According to DFT-r2SCAN, AlNb (space group #67) (on the lattice of WAl) has an average DOS within approximately ±0.2 eV of the Fermi level of 0.375 states/eV per atom and an average electron speed at the Fermi level of 6.131 10⁵ m/s.
At the DFT-r2SCAN level, MoTa (space group #65) (+0.75% biaxial strain in the (100) plane) shows an average DOS within approximately ±0.2 eV of the Fermi level of 0.721 states/eV per atom and an average electron speed at the Fermi level of 6.542 10⁵ m/s.
At the r2SCAN+rVV10 level, Fe2RhCo (space group Cmmm) shows an average DOS within approximately ±0.2 eV of the Fermi level of 0.646 states/eV per atom, an electron spin polarization in an energy window around EF of -62.81 % and a largest local spin magnetic moment μ_spin of 3.164 μB.
According to revPBE, Ni₃Pt₂Co₃ (space group #6) has an average DOS within approximately ±0.2 eV of the Fermi level of 1.111 states/eV per atom, an electron spin polarization in an energy window around EF of -70.68 % and a largest local spin magnetic moment μ_spin of 1.823 μB.
According to revPBE+D3(BJ), CuSnO₂ (space group #99) (at 4 GPa) has an average DOS within approximately ±0.2 eV of the Fermi level of 0.494 states/eV per atom and an average electron speed at the Fermi level of 3.299 10⁵ m/s.
According to DFT-r2SCAN, Cu3Al4 (space group C2/m) (on the lattice of Ni3Al4) has an average DOS within approximately ±0.2 eV of the Fermi level of 0.323 states/eV per atom.
According to DFT-PBEsol, Ga3AlN3P (space group P3m1) (+6.75% shear strain between [0001] and [1-100]) has an average DOS within approximately ±0.2 eV of the Fermi level of 0.059 states/eV per atom, a strain energy per atom of 11.06 meV atom⁻¹ and a τ of 3.893 GPa.
At the PBE+D3(BJ) level, TaHfVS₆ (space group #156) (+2% uniaxial strain along [1-100]) shows an average DOS within approximately ±0.2 eV of the Fermi level of 0.355 states/eV per atom, an electron spin polarization in an energy window around EF of 41.04 %, a largest local spin magnetic moment μ_spin of 1.131 μB, a strain energy per atom of 3.049 meV atom⁻¹ and a σ (uniaxial, tension positive) of 2.682 GPa.
According to AM05, PdPt₂TiSi₄ (space group #6) (-3% biaxial strain in the (001) plane) has an average DOS within approximately ±0.2 eV of the Fermi level of 0.570 states/eV per atom.
According to DFT (LDA), rock-salt silver fluoride (space group #225) (remark: doubtful) has an average DOS within approximately ±0.2 eV of the Fermi level of 0.234 states/eV per atom.
According to DFT-PBEsol, MnCdTe₂ (space group #123) (remark: not the ground state) has an average DOS within approximately ±0.2 eV of the Fermi level of 0.337 states/eV per atom, an average electron speed at the Fermi level of 5.801 10⁵ m/s, an electron spin polarization in an energy window around EF of 25.71 %, a largest local spin magnetic moment μ_spin of 4.220 μB and a structural energy difference relative to the R3m form of 64.07 meV atom⁻¹.
At the SCAN level, SnInAg₅Sb (space group #25) (-3% biaxial strain in the (001) plane) shows an average DOS within approximately ±0.2 eV of the Fermi level of 0.294 states/eV per atom.
At the DFT-PBEsol level, CoMn₂O₃ (space group #71) shows an average DOS within approximately ±0.2 eV of the Fermi level of 0.551 states/eV per atom, an electron spin polarization in an energy window around EF of 6.43 % and a largest local spin magnetic moment μ_spin of 4.050 μB.
At the DFT-r2SCAN level, BiP₃Se₂Te₄ (space group #44) shows an average DOS within approximately ±0.2 eV of the Fermi level of 0.459 states/eV per atom.
At the optB88-vdW level, osbornite (titanium nitride) (+1.5% uniaxial strain along [111], other dimensions held) shows an average DOS within approximately ±0.2 eV of the Fermi level of 0.442 states/eV per atom and an average electron speed at the Fermi level of 6.742 10⁵ m/s.
According to DFT (LDA), Cu₃Mn₂ (space group #12) (+3% biaxial strain in the (001) plane, other dimensions held) has an average DOS within approximately ±0.2 eV of the Fermi level of 0.743 states/eV per atom, an electron spin polarization in an energy window around EF of -37.71 % and a largest local spin magnetic moment μ_spin of 3.264 μB.
At the WC level, h-Al₂Ti (+2.4% uniaxial strain along [100], other dimensions held) shows an average DOS within approximately ±0.2 eV of the Fermi level of 0.475 states/eV per atom.
According to DFT (LDA), NbTiHf₂N₄ (space group #47) has an average DOS within approximately ±0.2 eV of the Fermi level of 0.384 states/eV per atom.
According to DFT-PBEsol, MoHfTi₂C₄ (space group #12) (-1.2% uniaxial strain along [010]) has an average DOS within approximately ±0.2 eV of the Fermi level of 0.329 states/eV per atom, a strain energy per atom of 2.353 meV atom⁻¹ and a σ (uniaxial, tension positive) of -5.786 GPa.
According to vdW-DF-cx, AgCo₂Ta (space group #123) (remark: doubtful) has an average DOS within approximately ±0.2 eV of the Fermi level of 0.160 states/eV per atom.
According to DFT-PBEsol, Cu₅Mo₂Ti₃ (space group #156) (at 5 GPa) has an average DOS within approximately ±0.2 eV of the Fermi level of 0.918 states/eV per atom.
According to LDA (VWN), Ge₂Al₂Te₅ (space group #164) (at 1 GPa) (remark: doubtful) has an average DOS within approximately ±0.2 eV of the Fermi level of 0.138 states/eV per atom.
At the rVV10 level, PtWS₂Se₂ (space group #10) shows an average DOS within approximately ±0.2 eV of the Fermi level of 0.559 states/eV per atom.
At the PW91 level, AgLaO₃ (space group #221) shows an average DOS within approximately ±0.2 eV of the Fermi level of 0.173 states/eV per atom.
According to DFT-PBEsol, Mo6CoAg (space group Pm-3) has an average DOS within approximately ±0.2 eV of the Fermi level of 1.145 states/eV per atom, an electron spin polarization in an energy window around EF of -20.96 % and a largest local spin magnetic moment μ_spin of 0.803 μB.
At the DFT-PBEsol level, InAg₂ (space group #194) shows an average DOS within approximately ±0.2 eV of the Fermi level of 0.225 states/eV per atom.
According to DFT-PBE, Zr₂Ta₃C₃Si₂ (space group #160) has an average DOS within approximately ±0.2 eV of the Fermi level of 0.508 states/eV per atom.
According to DFT-PBEsol, CoCuAl (space group I4mm) (on the lattice of CoAgAl) (remark: doubtful) has an average DOS within approximately ±0.2 eV of the Fermi level of 0.613 states/eV per atom.
At the revPBE+D3 level, Cu₂NF (space group #115) (at 5 GPa) shows an average DOS within approximately ±0.2 eV of the Fermi level of 0.312 states/eV per atom and an average electron speed at the Fermi level of 3.456 10⁵ m/s.
According to DFT-PBEsol, Nb₂TaC₃ (space group #71) (-2.25% uniaxial strain along [001]) has an average DOS within approximately ±0.2 eV of the Fermi level of 0.330 states/eV per atom, a strain energy per atom of 9.245 meV atom⁻¹ and a σ (uniaxial, tension positive) of -12.07 GPa.
According to DFT-PBEsol, purple plague (AuAl₂) (space group #225) has an average DOS within approximately ±0.2 eV of the Fermi level of 0.301 states/eV per atom, an average electron speed at the Fermi level of 10.96 10⁵ m/s and a melting point of 1208 K. Measurements on it find a melting point of 1060 °C (CaF2 type).
At the DFT-PBE level, AlTa₃ZrC₅ (space group #160) (-2.25% uniaxial strain along [0001]) shows an average DOS within approximately ±0.2 eV of the Fermi level of 0.221 states/eV per atom.